Calculated properties

| Formula | Symmetry | Theory | E_surf [J m-2] | Work function [eV] |
|---|---|---|---|---|
| hexagonal Co3Ni | P63/mmc, #194 | r2SCAN, for its lowest face | 2.35 | 4.93 |
| monoclinic HfZrC | C2/m, #12 | r2SCAN, for its lowest face | 1.72 | 4.50 |
| Sc2CoCuSn2 | P3m1 | r2SCAN, for its lowest face | 1.20 | 3.97 |
| orthorhombic SrPtGa | Pnma, #62 | r2SCAN, for its lowest face | 0.54 | 2.32 |